formula, symmetry, system, functional, remark, result
TiVWNbO8, Pmmm, -, GGA-PBEsol, -, average DOS within approximately ±0.4 eV of the Fermi level 0.521 states/eV per atom; spin polarization near EF 36.70 %
InSbSeTe2, #8, "neutral Sb-site vacancy (V_Sb) (site 1 of 2), 30-atom supercell", PBE+D3(BJ), -, average outward relaxation of the first-neighbor shell around the defect -0.042 Å; maximum host-atom displacement Δr_max 0.409 Å
lead selenite, #11, -, PBE+rVV10L, -, conduction-band effective mass 0.48 m_0
ordered W0.5Mo0.5SeTe, #31, "free-standing 2D crystal, 2-layer slab", DFT-LDA, doubtful, electron work function 4.60 eV